formula	symmetry	functional	elastic stiffness coefficient c44 [GPa]	ν (Hill average)	longitudinal wave velocity of the polycrystalline aggregate [km s⁻¹]	speed of sound (shear waves, polycrystal) [km s⁻¹]	Θ_D (elastic) [K]
Mg₄PdZn₂	R3̄m, no. 166	PET-OMat-S (machine-learned potential)	25.03	0.294	4.474	2.416	300.9